DFT results

monoclinic HfO2(010) between Mo(110) electrodes, model's only Mo atom bonded to eight Mo, one Hf and one O in the electrode in a stack / PBEsol on r2SCAN geometries (remark: atoms' shifts narrowly missed their lab check; one small model of the interface) / initial-state Mo 3d binding-energy shift (relative to the mean line inside the electrode) -0.01 eV